First-principles data

trigonal TiV2S4Se2 in P-3m1, No. 164, lattice parameters set to TiSn2S4Se2 values by HSE06 => density of states within about 0.2 eV of the Fermi energy 0.364 states/eV per atom, spin polarization P close to the Fermi level 70.93 %, maximum spin magnetic moment on a single atom 1.763 μ_B
orthorhombic LuZnAl in Imma, No. 74, lattice parameters set to LaZnAl values by r²SCAN+SOC (remark: doubtful: the average over energy may be far from the value at the Fermi level itself, and can even change the other way) => density of states within about 0.2 eV of the Fermi energy 0.619 states/eV per atom
cubic TaNiSi in F-43m, No. 216, at 15 GPa by HSE12s => density of states within about 0.2 eV of the Fermi energy 0.484 states/eV per atom, average electron speed at the Fermi level 5.361 10⁵ m/s
rhombohedral NiB4 in R-3m, No. 166, (0001) in-plane biaxial strain of +2% by r²SCAN => density of states within about 0.2 eV of the Fermi energy 0.169 states/eV per atom, strain energy E_s 7.602 meV per atom, mean in-plane stress σ_∥ (positive = tensile) 8.141 GPa
orthorhombic Sc2GaAl3 in Pmm2, No. 25 by r²SCAN+SOC => density of states within about 0.2 eV of the Fermi energy 0.357 states/eV per atom
orthorhombic Zr2CuAl in Pmmm, No. 47 by HSE06 => density of states within about 0.2 eV of the Fermi energy 0.498 states/eV per atom, average electron speed at the Fermi level 5.368 10⁵ m/s
rhombohedral YNi2Ge in R-3m, No. 166 by r²SCAN => density of states within about 0.2 eV of the Fermi energy 0.579 states/eV per atom, average electron speed at the Fermi level 5.379 10⁵ m/s, Drude plasma energy ħω_p averaged over directions 5.618 eV, in-plane Drude plasma frequency 6.251 eV, c-axis Drude plasma frequency 4.066 eV, ρ_0λ averaged over transport directions 9.649 10⁻¹⁶ Ω m²
cubic Sr3InO in Pm-3m, No. 221, (001) in-plane biaxial strain of +1% by BEEF-vdW => density of states within about 0.2 eV of the Fermi energy 0.891 states/eV per atom, strain energy E_s 0.357 meV per atom, mean in-plane stress σ_∥ (positive = tensile) 0.276 GPa